Computed values

formula; case; method; remark; isotropic ¹⁷O hyperfine coupling [MHz]; principal ¹⁷O hyperfine value (smallest in size) [MHz]; principal ¹⁷O hyperfine value (middle in size) [MHz]; principal ¹⁷O hyperfine value (largest in size) [MHz]
amorphous 1:3:6 indium-gallium-zinc oxide; "O atom (neighbours Zn at 1.90 Å (which has 3 O), Ga at 1.92 Å (4 O), Zn at 2.02 Å (4 O); 2.32 Å from the defect) at an O vacancy (charge +1; the missing O was bonded to 1 Ga and 3 Zn; nearest metals Ga at 1.6 Å, Zn at 2.0 Å, Zn at 2.0 Å, Zn at 2.6 Å and Zn at 3.5 Å)"; DFT-r2SCAN; "not checked against measurements; a learned potential made the glass; this form is never the stable one in HSE06"; -49.3; -38.5; -38.8; -70.6